DFT results

DFT (r2SCAN) gives the (100) surface of ScGeO (P4/nmm) an electron work function of 3.8 eV. DFT (r2SCAN) gives the (01-18) surface of Hf2ZrC2 (R-3m) an electron work function of 3.4 eV. DFT (r2SCAN) gives the (111) surface of MgAg5Zn4 (P4/mmm) an electron work function of 4.3 eV. DFT (r2SCAN) predicts that a (105)-oriented Fe3Co7 surface (P4/mmm, no. 123) has an electron work function of 4.9 eV. DFT (r2SCAN) gives a (102)-oriented MnIrSi surface (Pnma, no. 62) an electron work function of 4.4 eV. DFT (r2SCAN) predicts that a (101)-oriented GdPb surface (P4/mmm, no. 123) has an electron work function of 3.6 eV. DFT (r2SCAN) gives a (112)-oriented HfW7 surface (P4/mmm, no. 123) an electron work function of 4.7 eV. DFT (r2SCAN) predicts that a (010)-oriented Mn5Fe surface (Cmmm, no. 65) has an electron work function of 4.0 eV.